Computed values

A Ga atom (bonded to 5 O; 3.99 Å from the defect) at an O vacancy holding one H (charge -1; as H on metal; the missing O was bonded to 1 In, 1 Ga and 1 Zn; nearest metals In at 1.8 Å, Zn at 1.9 Å, Ga at 2.1 Å, In at 2.7 Å and In at 3.5 Å) in amorphous InGaZnO4 was studied in LAK on r²SCAN geometries (remark: such values missed their lab check; a learned potential made the glass; it may ionize in a larger cell; metals trap two of the electrons, and in HSE06 such forms are almost never as stable as charge +1), where its ⁷¹Ga quadrupolar coupling constant C_Q equals -25.9 MHz.